DFT results

According to r2SCAN+rVV10, K2Pb2S3 (space group C2/m) (remark: doubtful) has a reciprocal of the direction-averaged inverse hole effective mass of 1.569 m_e.
According to r²SCAN, SrCaO$_{4}$ (space group P2/c, #13) has a reciprocal of the direction-averaged inverse hole effective mass of 1.590 m_e, a maximum zone-centre vibrational frequency of the computational cell of 888.1 1/cm and a formation energy referenced to the C2/c phases of SrO$_{2}$ and CaO$_{2}$ of 13.74 meV/atom.
According to sX-LDA, Li2ZnCdIn2Se6 (space group P1) has a reciprocal of the direction-averaged inverse hole effective mass of 0.499 m_e and a formation energy referenced to the Cm phases of LiCdInSe$_{3}$ and LiZnInSe$_{3}$ of 1.323 meV/atom.
According to r2SCAN+D4, SrCaNCl (space group P-6m2) has a reciprocal of the direction-averaged inverse hole effective mass of 3.057 m_e and a ΔE relative to P63mc of 0.27 meV/atom.
According to AK13, Li$_{3}$H$_{2}$F (space group Immm, #71) has a reciprocal of the direction-averaged inverse hole effective mass of 1.622 m_e.
According to GGA-PBEsol, Na$_{2}$LiTlI$_{4}$ (space group Cmmm, #65) has a reciprocal of the direction-averaged inverse hole effective mass of 0.789 m_e, a shear modulus (VRH average) of 8.79 GPa, a VRH Young's modulus of 22.78 GPa, a maximum zone-centre vibrational frequency of the computational cell of 200.0 1/cm, a Poisson's ratio (Voigt–Reuss–Hill average) of 0.296 and a polycrystalline longitudinal sound velocity of 2.508 km/s.
At the GGA-PBEsol level, AuInSe$_{2}$ (space group P1, #1) shows a reciprocal of the direction-averaged inverse hole effective mass of 0.927 m_e, a shear modulus (VRH average) of 10.38 GPa, a VRH Young's modulus of 27.26 GPa, a maximum zone-centre vibrational frequency of the computational cell of 234.5 1/cm, a Poisson's ratio (Voigt–Reuss–Hill average) of 0.313 and a polycrystalline longitudinal sound velocity of 2.239 km/s.
According to r²SCAN, RbClF6 (space group R-3m) has a reciprocal of the direction-averaged inverse hole effective mass of 4.686 m_e.